When a S-on-O substitution adjacent to a S-on-O substitution in baddeleyite-type HfO2 (charge +1, spin 1/2, on the O site with 3 Hf at a mean 2.08 Å and the O site with 3 Hf at a mean 2.08 Å, about C1 symmetry, nucleus: O with 4 Hf at 2.14 to 2.26 Å, 2.97 Å from the atom with the most spin) is calculated with HSE06 (remark: this charge is never the stable one; the sign means little, as η is near 1), the oxygen-17 quadrupole coupling constant (QCC) is -0.64 MHz and the nuclear quadrupole coupling asymmetry η is 0.91.
We ran r2SCAN on HSE06 geometries on a vacancy on the O sublattice adjacent to a Mg-on-Zr substitution in m-ZrO2 (charge -1, spin 1/2, on the O site with 3 Zr at a mean 2.09 Å, about C1 symmetry, nucleus: O with 4 Zr at 2.12 to 2.27 Å, 4.95 Å from the atom with the most spin) (remark: the sign means little, as η is near 1) and found that its oxygen-17 quadrupole coupling constant (QCC) is -0.70 MHz.